{"compound": "MgSn2O5 (100) surface", "space_group": "Cmcm", "method": "r2SCAN", "surface energy [J/m²]": 1.0}
{"compound": "KIrO3", "space_group": "Pm-3m", "system": "u: 5.3, double counting: following, bands: r2scan, kelvin: 600", "method": "r²SCAN+DMFT at 600 K with U = 5.3 eV", "magnetic ions' share of the states at the poorer edge of the gap by DMFT, taken as 0 if there is no gap or a wide band sets it [%]": 0.00}
{"compound": "Heusler MgNi2In (110) surface", "space_group": "Fm-3m", "system": "treated as non-magnetic", "method": "PBEsol", "surface energy [J/m²]": 1.3}
{"compound": "CrIrO4 (010) surface", "space_group": "Cmmm", "method": "r2SCAN", "work function [eV]": 6.2}
{"compound": "Mg4TeSe2S", "space_group": "P-4m2", "method": "r2SCAN", "net moment [μB per atom]": 0.0}
{"compound": "CaCuSF", "space_group": "P4/nmm", "method": "AFQMC on cohesion (with the RPA's size correction)", "cohesive energy by AFQMC [eV per atom]": 4.57, "share of the cohesive energy that comes from correlation [%]": 34}
{"compound": "Mg2BN2Br", "space_group": "R-3m", "method": "AFQMC on cohesion (with the RPA's size correction)", "cohesive energy by AFQMC [eV per atom]": 4.612, "share of the cohesive energy that comes from correlation [%]": 33}
{"compound": "CsCeMnO3", "space_group": "Cmcm", "method": "a test of r²SCAN+U's magnetic order (no splitting calculated)", "remark": "not an altermagnet", "mean altermagnetic splitting in HSE06 [eV]": 0.000}